Calculated properties

We ran r²SCAN on AlSiCN (P3m1, #156) (under biaxial strain of +3% in the (11$\bar{2}$0) plane, other dimensions fixed) and found that its average nearest-neighbor distance is 1.879 Å, its shortest Si nearest-neighbour distance is 1.846 Å and its longest Si–X distance (X = first-shell neighbor) is 1.917 Å. When Pd$_{5}$Co (P4/mmm, #123) (same cell size and shape as Rh$_{5}$Co) is calculated with GGA-PBEsol, the average nearest-neighbor distance is 2.588 Å and the ⟨d$_{NN}$⟩ (Pd site, 12-fold coordination) is 2.658 Å. We ran r2SCAN+D3(BJ) on TaWMo2S8 (P3m1) (on the lattice of TaWV2S8) and found that its average nearest-neighbor distance is 2.417 Å and its ⟨d$_{NN}$⟩ (Mo site, 6-fold coordination) is 2.409 Å. We ran r²SCAN on cubic perovskite SrSiO$_{3}$ (ε = +3% along [110], all other strain components zero) and found that its average nearest-neighbor distance is 1.994 Å, its shortest Sr nearest-neighbour distance is 2.590 Å and its longest Sr–X distance (X = first-shell neighbor) is 2.667 Å. When Be$_{4}$SeO$_{7}$ (F$\bar{4}$3m, #216) (same cell size and shape as Be$_{4}$TeO$_{7}$) is calculated with r²SCAN, the average nearest-neighbor distance is 1.658 Å and the ⟨d$_{NN}$⟩ (Se site, 6-fold coordination) is 1.851 Å. We ran r²SCAN on Cu$_{3}$Zn$_{5}$ (Cmmm, #65) (same cell size and shape as Pt$_{3}$Zn$_{5}$) and found that its average nearest-neighbor distance is 2.632 Å and its average distance from the Cu site to its first coordination shell is 2.758 Å. We ran r2SCAN+D3(BJ) on ZrTe$_{2}$S (P2$_{1}$/m, #11) (same cell size and shape as TiTe$_{2}$S) and found that its average nearest-neighbor distance is 2.702 Å and its ⟨d$_{NN}$⟩ (Zr site, 2-fold coordination) is 2.556 Å. When LaScO$_{3}$ (R$\bar{3}$, #148) (same cell size and shape as LaLuO$_{3}$) is calculated with r²SCAN, the average nearest-neighbor distance is 2.224 Å and the ⟨d$_{NN}$⟩ (Sc site, 6-fold coordination) is 2.201 Å.